First-principles data

At the HSE06 level, In₂Al₄N₃As₃ (P3m1) (+3% shear, axes [0001] and [11̄00]) shows an electronic DOS in a window of about ±0.4 eV centered on the Fermi energy of 0.043 states/eV per atom. According to PBEsol, BaZrPbO₅ (C2/c) ((100) in-plane biaxial strain of +1%) has a theoretical electronic band gap of 1.08 eV. At the SevenNet-l3i5 (machine-learned potential) level, Ti₆NiAs₂ (P6̄2m) shows a bulk modulus B of 117 GPa. According to PET-OMat-S (machine-learned potential), Cr₆InSi (Pm3̄) ((001) in-plane biaxial strain of +2%) has a cell volume per atom of 13.1 Å³/atom. According to HSE06, rock-salt YN (Fm3̄m) has a theoretical electronic band gap of 1.08 eV. In the lab, it shows a band gap of 1.5 eV. At the MACE-MPA-0 (machine-learned potential) level, Na₂ScCoO₄ (P2/m) shows a cell volume per atom of 11.2 Å³/atom. At the r2SCAN level, MgSc4Co5 (P4/mmm) shows a ΔEf of -0.15 eV per atom. At the MS-PBEl level, PtMoO₄ (P1̄) shows an electronic DOS in a window of about ±0.4 eV centered on the Fermi energy of 0.297 states/eV per atom. According to MS1, La₃Cu₄Ge₄ (I4̄3m) has an electronic DOS in a window of about ±0.4 eV centered on the Fermi energy of 0.510 states/eV per atom. At the rev-vdW-DF2 level, RbAsF₄ (C2) (remark: doubtful: it includes the strain energy of another functional's geometry) shows a ΔEf of -2.38 eV per atom. At the r2SCAN level, Cu₄As₆N₁₂O (I4̄3m) (same cell size and shape as Cu₄P₆N₁₂O) shows an electronic DOS in a window of about ±0.4 eV centered on the Fermi energy of 0.449 states/eV per atom. At the PBEsol level, Mg₆Te₅Se (C2/m) shows a cell volume per atom of 24.8 Å³/atom.